First-principles data

With rVV10, we obtain for HgSn2ZnO4 (P4/nmm) a volume of 16.5 Å³/atom.
With PBEsol, we obtain for orthorhombic barium hafnium titanium oxide Ba3HfTi2O9 (Amm2, No. 38) (+1.2% uniaxial strain along [001]) a volume of 13.4 Å³/atom.
Calculations on monoclinic MnVO3F2 (P2_1/m, No. 11) with PBE+U yield a volume of 13.9 Å³/atom.
With MACE-MPA-0+D3(BJ) (machine-learned potential), we obtain for monoclinic SnGeSi2O8 (P2/m, No. 10) a volume of 9.4 Å³/atom.